DFT results

Crystal & Symmetry & Case & Theory & Result \\
\hline
monoclinic BiSb & P2/m & [001]–[010] shear strain: +1.5% & PBEsol & energy relative to the unstrained cell 0.351 meV/atom; shear stress 0.232 GPa \\
HgZnSe2 & P3m1 & +2% uniaxial strain along [0001], other dimensions held & PBE & energy relative to the unstrained cell 3.039 meV/atom; uniaxial stress, positive in tension 1.711 GPa \\
trigonal GaAlN$_2$ & P3m1 & uniaxially strained by -1% along [11-20] & PBEsol & energy relative to the unstrained cell 1.076 meV/atom; uniaxial stress, positive in tension -3.103 GPa \\
Pt3Al & Pm-3m & -1.6% biaxial strain in the (001) plane & MEAM (force field) & energy relative to the unstrained cell 6.903 meV/atom; mean in-plane stress, positive in tension -4.972 GPa \\